[MACE-MPA-0 (machine-learned potential)] SrIn6Ga2 (space group P4/mmm, #123), Tl_Ga, site fraction 1/8: ΔE_sub = 0.36 eV
[DFT (r2SCAN)] Zn6SeTe5 (space group Pmm2, #25), Li_Zn (site 1 of 4), site fraction 1/12: ΔE_sub = -0.06 eV
[DFT (r2SCAN)] stannite Cu2CdSnTe4, Se_Te, site fraction 1/16: ΔE_sub = -0.25 eV
[DFT (LDA)] tribarium silicate (space group I4/mcm, #140), Lu_Ba (8-fold site), site fraction 1/12 (remark: doubtful: it includes the strain energy of another functional's geometry): ΔE_sub = 1.48 eV
[DFT-PBEsol] B3As2Sb (space group I-4m2, #119), P_As, site fraction 1/10: ΔE_sub = -0.61 eV
[AM05] Sr2Ir3CuGe4 (space group C222, #21), Si_Ge (site 1 of 3), site fraction 1/12 (remark: doubtful: it includes the strain energy of another functional's geometry): ΔE_sub = -0.54 eV
[DFT (r2SCAN)] Ca3Pt2In3 (space group P31m, #157), Ir_Pt, site fraction 1/6: ΔE_sub = 1.33 eV
[vdW-DF2] La5Ru3Ga2 (space group I213), Sn substituting for Ga, 1 in 8 (remark: doubtful: it includes the strain energy of another functional's geometry): ΔE_sub = -0.02 eV
[BEEF-vdW] Th5Pb3 (space group P63/mcm, #193), Y_Th (8-fold site), site fraction 1/20: ΔE_sub = -0.29 eV
[DFT-PBEsol] Sr2CuGa (space group R3m, #160), Na_Sr (site 1 of 2), site fraction 1/14: ΔE_sub = 0.71 eV
[vdW-DF-cx] Cd8S3Se5 (space group P3m1, #156), Sb_Se (site 2 of 5), site fraction 1/15 (remark: doubtful: it includes the strain energy of another functional's geometry): ΔE_sub = 2.21 eV
[rev-vdW-DF2] 1T-SnSe2 (space group P-3m1), P substituting for Se, 1 in 18: ΔE_sub = 1.56 eV
[optPBE-vdW] Ag2GeSTe2 (space group Cm, #8), Zn_Ag, site fraction 1/12 (remark: doubtful: it includes the strain energy of another functional's geometry): ΔE_sub = -0.85 eV
[r2SCAN+D3(BJ)] WSTe (space group P-6m2, #187), P_Te, site fraction 1/8: ΔE_sub = 0.07 eV
[hybrid DFT (HSE06)] rock-salt GaN (space group Fm-3m), Li substituting for Ga, 1 in 27 (remark: doubtful: it includes the strain energy of another functional's geometry): ΔE_sub = 2.08 eV
[PET-OMat-S (machine-learned potential)] Cu2CdGeS3Te (space group Cm, #8), Pd_Cu, site fraction 1/8: ΔE_sub = 0.46 eV
[MACE-MPA-0 (machine-learned potential)] polar orthorhombic zirconium(IV) oxide, Hf_Zr, site fraction 1/8: ΔE_sub = -0.59 eV
[DFT-PBEsol] SrCaS2O8 (space group P-3m1, #164), F_O (1-fold site), site fraction 1/24: ΔE_sub = 1.47 eV
[DFT-PBEsol] LiNbO3-type ZnSnO3 (space group R3c), Te substituting for Zn, 1 in 8: ΔE_sub = 4.47 eV
[SevenNet-l3i5+D3(BJ) (machine-learned potential)] ilmenite-type lithium metaniobate (space group R-3, #148), Gd_Nb, site fraction 1/8: ΔE_sub = 2.44 eV
[r2SCAN-L] Sc3PdNi2 (space group P4/mmm, #123), Fe_Ni, site fraction 1/8 (remark: doubtful: it includes the strain energy of another functional's geometry): ΔE_sub = 0.84 eV
[DFT-PBEsol] Sn3Ge4Se2Te5 (space group Cm, #8), Bi_Sn (site 2 of 3), site fraction 1/9: ΔE_sub = 0.63 eV
[DFT (r2SCAN)] Ruddlesden-Popper Ba2SnO4 (space group I4/mmm), Pb substituting for Sn, 1 in 5: ΔE_sub = 2.79 eV
[hybrid DFT (HSE06)] Ti3InAl2 (space group P4/mmm), Mo substituting for Ti (next to 8 Al and 4 Ti), 1 in 12: ΔE_sub = 0.45 eV